1. C on Si's site with added H near the interface of nitrided SiO2 on 4H-SiC(11-20), depth 0.9 Å in 4H-SiC, interface 1: r²SCAN (remark: one site in one model; the passivant doesn't stay bonded at the defect; this method missed its lab check) N-H bond distance, charge state +1 1.015 Å, harmonic N–H stretching wavenumber in charge state +1 3515 cm⁻¹, anharmonic N-H stretch wavenumber, charge state +1 3369 cm⁻¹, harmonic N–deuterium stretch wavenumber, q = +1 2569 cm⁻¹, ν_anh(N-D), charge +1 2490 cm⁻¹
2. N vacancy plus H close to the interface between Si3N4 and a polar face of GaN, a-Si3N4/GaN(000-1) N-face, interface 2, 1.4 Å into the a-Si3N4: r²SCAN (remark: one site in one model; the passivant doesn't stay bonded at the defect; its depth differs with its charge; this method missed its lab check) N-H bond distance, charge state +2 1.025 Å, harmonic N–H stretching wavenumber in charge state +2 3348 cm⁻¹, anharmonic N-H stretch wavenumber, charge state +2 3176 cm⁻¹, harmonic N–deuterium stretch wavenumber, q = +2 2446 cm⁻¹, ν_anh(N-D), charge +2 2354 cm⁻¹
3. NH2-treated Ga dangling bond (N3 back-bonded) near the SiO2/Al0.25Ga0.75N interface on the polar faces, within Al0.25Ga0.75N at 0.6 Å from interface 1, formed by SiO2 and the metal-polar (0001) surface of Al0.25Ga0.75N: r²SCAN (remark: one site in one model; the passivant also bonds to other atoms; its depth differs with its charge; this method missed its lab check) N-H bond distance, charge state 0 1.020 Å, harmonic N–H stretching wavenumber in charge state 0 3408 cm⁻¹, anharmonic N-H stretch wavenumber, charge state 0 3238 cm⁻¹, harmonic N–deuterium stretch wavenumber, q = 0 2490 cm⁻¹, ν_anh(N-D), charge 0 2399 cm⁻¹